orthorhombic hafnium disulfate (space group Pnma, no. 62); r²SCAN; energy above hull 0.0 meV/atom; cohesive energy 5.24 eV/atom; density 4.82 g/cm³; formation energy with spin-orbit coupling -2.054 eV/atom
Zr6AlC4 (space group Cmcm); r²SCAN; absorption of a small sphere in water (400 to 700 nm) 13 μm²/μm³; absorption of a small sphere in water (700 to 1350 nm) 6.7 μm²/μm³
tetragonal VCr2Si (space group P42/mmc, no. 131); r²SCAN; quadrupole coupling size (Cr) 4.20 MHz; highest NQR line (Cr) 2.30 MHz; field gradient Vzz (Si) -0.74 ×10²¹ V/m²; field gradient's asymmetry (Si) 0.67
orthorhombic Ag7S2ClF2 (space group Imm2, no. 44); r²SCAN; electron mass (along c) 0.26 m_e; electron mass (along a) 0.28 m_e; electron mass (along b) 0.74 m_e